| Compound | Space group | System | Theory | Result |
|---|---|---|---|---|
| AlGa2Sb3 | Pm | +2% uniaxial strain along [001], other dimensions held | r²SCAN | strain energy E_s 3.772 meV per atom; uniaxial stress (tension positive) 2.100 GPa |
| ordered Sn0.5Si0.5S2 | I-4 | - | PET-OMAD-S (machine-learned potential) | formation energy from the elements -0.5 eV per atom |